Computed values

Within HSE06, Y on Zr's site next to interstitial H in monoclinic ZrO2 (P21/c) (in its lowest form at each charge) (remark: not checked against measurements) is found to have a formation energy relative to the unstrained crystal at -1.5% hydrostatic volume strain, defect charge 0 of 118 meV, a formation energy relative to the unstrained crystal at +1.5% hydrostatic volume strain, defect charge 0 of -132 meV, a change in defect formation energy at -2% biaxial strain in the (001) plane for charge state 0 of 338 meV, a change in defect formation energy at +2% biaxial strain in the (001) plane for charge state 0 of -288 meV, a formation energy change ΔE_form of the defect in charge state 0 (uniaxial stress ∥ [100], -1% strain) of 40 meV and a formation energy change ΔE_form of the defect in charge state 0 (uniaxial stress ∥ [100], +1% strain) of -48 meV.

Y on Al's site next to Zr on Al's site in alpha-Al2O3 (R-3c) (in its lowest form at each charge) was studied in HSE06 (remark: not checked against measurements), where its formation energy change ΔE_form at the VBM for defect charge +1 and a -1.5% hydrostatic change in cell volume equals 569 meV, its formation energy change ΔE_form at the VBM for defect charge +1 and a +1.5% hydrostatic change in cell volume equals -553 meV, its formation energy at -2% (001) biaxial strain relative to the unstrained crystal, charge state +1, Fermi level at the valence band maximum equals 1577 meV, its formation energy at +2% (001) biaxial strain relative to the unstrained crystal, charge state +1, Fermi level at the valence band maximum equals -1259 meV, its change in defect formation energy at -1% strain under uniaxial stress along [100] for charge state +1, most favorable orientation, Fermi level at the VBM equals 268 meV and its change in defect formation energy at +1% strain under uniaxial stress along [100] for charge state +1, most favorable orientation, Fermi level at the VBM equals -228 meV.

Within HSE06, the silicon-titanium pair (Si_Hf–Ti_Hf) in HfO4Si (I41/amd) (in its lowest form at each charge) (remark: the supercell may bias an open shell's anisotropy; not checked against measurements) is found to have a formation energy change ΔE_form at the VBM for defect charge +1 and a -1.5% hydrostatic change in cell volume of -371 meV, a formation energy change ΔE_form at the VBM for defect charge +1 and a +1.5% hydrostatic change in cell volume of 315 meV, a formation energy at -2% (001) biaxial strain relative to the unstrained crystal, charge state +1, Fermi level at the valence band maximum of -1139 meV, a formation energy at +2% (001) biaxial strain relative to the unstrained crystal, charge state +1, Fermi level at the valence band maximum of 699 meV, a change in defect formation energy at -1% strain under uniaxial stress along [100] for charge state +1, most favorable orientation, Fermi level at the VBM of -264 meV and a change in defect formation energy at +1% strain under uniaxial stress along [100] for charge state +1, most favorable orientation, Fermi level at the VBM of 185 meV.

The sulfur-fluorine pair (S_O–F_i) in α-quartz O2Si (in its lowest form at each charge) was studied in HSE06 (remark: not checked against measurements), where its formation energy change ΔE_form at the VBM for defect charge -1 and a -1.5% hydrostatic change in cell volume equals 131 meV, its formation energy change ΔE_form at the VBM for defect charge -1 and a +1.5% hydrostatic change in cell volume equals -123 meV, its formation energy at -2% (001) biaxial strain relative to the unstrained crystal, charge state -1, Fermi level at the valence band maximum equals 344 meV, its change in defect formation energy at -1% strain under uniaxial stress along [100] for charge state -1, most favorable orientation, Fermi level at the VBM equals 47 meV and its change in defect formation energy at +1% strain under uniaxial stress along [100] for charge state -1, most favorable orientation, Fermi level at the VBM equals -122 meV.

Bismuth incorporated on the boron sublattice in zinc-blende AsB (in its lowest form at each charge) was studied in HSE06 (remark: not checked against measurements), where its formation energy change ΔE_form at the VBM for defect charge +2 and a -1.5% hydrostatic change in cell volume equals 393 meV, its formation energy change ΔE_form at the VBM for defect charge +2 and a +1.5% hydrostatic change in cell volume equals -381 meV, its E_f(ε) − E_f(0) for charge state q = +2 with E_F at the VBM, biaxial strain ε = -2% in the (001) plane, most favorable orientation equals 1017 meV, its E_f(ε) − E_f(0) for charge state q = +2 with E_F at the VBM, biaxial strain ε = +2% in the (001) plane, most favorable orientation equals -386 meV, its change in defect formation energy at -1% strain under uniaxial stress along [110] for charge state +2, most favorable orientation, Fermi level at the VBM equals 334 meV and its change in defect formation energy at +1% strain under uniaxial stress along [110] for charge state +2, most favorable orientation, Fermi level at the VBM equals -97 meV.

The gallium-silicon pair (Ga_As–Si_As) in AsGa (in its lowest form at each charge) was studied in HSE06 (remark: the spin is unsure), where its formation energy relative to the unstrained crystal at -1.5% hydrostatic volume strain, defect charge 0 equals 49 meV, its formation energy relative to the unstrained crystal at +1.5% hydrostatic volume strain, defect charge 0 equals -55 meV, its ΔE_f at -2% biaxial strain in the (001) plane, lowest-energy defect orientation, q = 0 equals -165 meV, its ΔE_f at +2% biaxial strain in the (001) plane, lowest-energy defect orientation, q = 0 equals -172 meV, its E_form(ε = -1%) − E_form(ε = 0), uniaxial σ ∥ [110], q = 0, lowest-energy orientation equals -45 meV and its E_form(ε = +1%) − E_form(ε = 0), uniaxial σ ∥ [110], q = 0, lowest-energy orientation equals -69 meV.

The tellurium-tellurium pair (Te_Si–Te_Si) in Si (in its lowest form at each charge) was studied in HSE06, where its formation energy change ΔE_form at the VBM for defect charge +1 and a -1.5% hydrostatic change in cell volume equals 224 meV, its formation energy change ΔE_form at the VBM for defect charge +1 and a +1.5% hydrostatic change in cell volume equals -221 meV, its E_f(ε) − E_f(0) for charge state q = +1 with E_F at the VBM, biaxial strain ε = -2% in the (001) plane, most favorable orientation equals 402 meV, its E_f(ε) − E_f(0) for charge state q = +1 with E_F at the VBM, biaxial strain ε = +2% in the (001) plane, most favorable orientation equals -282 meV, its change in defect formation energy at -1% strain under uniaxial stress along [110] for charge state +1, most favorable orientation, Fermi level at the VBM equals 135 meV and its change in defect formation energy at +1% strain under uniaxial stress along [110] for charge state +1, most favorable orientation, Fermi level at the VBM equals -71 meV.

Within HSE06, the fluorine-manganese pair (F_N–Mn_Ga) in GaN (in its lowest form at each charge) (remark: not checked against measurements) is found to have a formation energy change ΔE_form at the VBM for defect charge -1 and a -1.5% hydrostatic change in cell volume of 158 meV, a formation energy change ΔE_form at the VBM for defect charge -1 and a +1.5% hydrostatic change in cell volume of -165 meV, a formation energy at -2% (001) biaxial strain relative to the unstrained crystal, charge state -1, Fermi level at the valence band maximum of -6 meV, a change in defect formation energy at -1% strain under uniaxial stress along [100] for charge state -1, most favorable orientation, Fermi level at the VBM of -67 meV and a change in defect formation energy at +1% strain under uniaxial stress along [100] for charge state -1, most favorable orientation, Fermi level at the VBM of -72 meV.

The scandium-hydrogen pair (Sc_Si–H_i) in 4H-CSi (in its lowest form at each charge) was studied in HSE06 (remark: not checked against measurements), where its formation energy change ΔE_form at the VBM for defect charge -2 and a -1.5% hydrostatic change in cell volume equals 276 meV, its formation energy change ΔE_form at the VBM for defect charge -2 and a +1.5% hydrostatic change in cell volume equals -273 meV, its formation energy at -2% (001) biaxial strain relative to the unstrained crystal, charge state -2, Fermi level at the valence band maximum equals 550 meV, its formation energy at +2% (001) biaxial strain relative to the unstrained crystal, charge state -2, Fermi level at the valence band maximum equals -936 meV, its change in defect formation energy at -1% strain under uniaxial stress along [100] for charge state -2, most favorable orientation, Fermi level at the VBM equals 2 meV and its change in defect formation energy at +1% strain under uniaxial stress along [100] for charge state -2, most favorable orientation, Fermi level at the VBM equals -224 meV.

The nitrogen-sulfur pair (N_O–S_O) in β-Ga2O3 (C2/m) (in its lowest form at each charge) was studied in HSE06 (remark: not checked against measurements), where its formation energy change ΔE_form at the VBM for defect charge +1 and a -1.5% hydrostatic change in cell volume equals 212 meV, its formation energy change ΔE_form at the VBM for defect charge +1 and a +1.5% hydrostatic change in cell volume equals -209 meV, its formation energy at -2% (001) biaxial strain relative to the unstrained crystal, charge state +1, Fermi level at the valence band maximum equals 634 meV, its formation energy at +2% (001) biaxial strain relative to the unstrained crystal, charge state +1, Fermi level at the valence band maximum equals -548 meV, its ΔE^f (q = +1, E_F = E_v, σ ∥ [100], ε = -1%) equals 110 meV and its ΔE^f (q = +1, E_F = E_v, σ ∥ [100], ε = +1%) equals -105 meV.

Within HSE06, the scandium-strontium pair (Sc_Hf–Sr_Hf) in o-HfO2 (Pca21) (in its lowest form at each charge) (remark: the pair may not be bound; not checked against measurements) is found to have a formation energy change ΔE_form at the VBM for defect charge -3 and a -1.5% hydrostatic change in cell volume of 353 meV, a formation energy change ΔE_form at the VBM for defect charge -3 and a +1.5% hydrostatic change in cell volume of -337 meV, a formation energy at -2% (001) biaxial strain relative to the unstrained crystal, charge state -3, Fermi level at the valence band maximum of 503 meV, a formation energy at +2% (001) biaxial strain relative to the unstrained crystal, charge state -3, Fermi level at the valence band maximum of -562 meV, a ΔE^f (q = -3, E_F = E_v, σ ∥ [100], ε = -1%) of 21 meV and a ΔE^f (q = -3, E_F = E_v, σ ∥ [100], ε = +1%) of -25 meV.

Within HSE06, the silicon-vacancy pair (Si_Sb–V_Sb) in GaSb (in its lowest form at each charge) (remark: a charge isn't stable at this strain; not checked against measurements) is found to have a formation energy change ΔE_form at the VBM for defect charge +2 and a -1.5% hydrostatic change in cell volume of 72 meV, an E_f(ε) − E_f(0) for charge state q = +2 with E_F at the VBM, biaxial strain ε = -2% in the (001) plane, most favorable orientation of 228 meV and a change in defect formation energy at -1% strain under uniaxial stress along [110] for charge state +2, most favorable orientation, Fermi level at the VBM of 142 meV.

Within HSE06, lead incorporated on the zinc sublattice in SeZn (in its lowest form at each charge) (remark: not checked against measurements) is found to have a formation energy change ΔE_form at the VBM for defect charge +1 and a -1.5% hydrostatic change in cell volume of 145 meV, a formation energy change ΔE_form at the VBM for defect charge +1 and a +1.5% hydrostatic change in cell volume of -140 meV, a formation energy at -2% (001) biaxial strain relative to the unstrained crystal, charge state +1, Fermi level at the valence band maximum of 217 meV, a formation energy at +2% (001) biaxial strain relative to the unstrained crystal, charge state +1, Fermi level at the valence band maximum of -67 meV, a ΔE^f (q = +1, E_F = E_v, σ ∥ [110], ε = -1%) of 84 meV and a ΔE^f (q = +1, E_F = E_v, σ ∥ [110], ε = +1%) of -16 meV.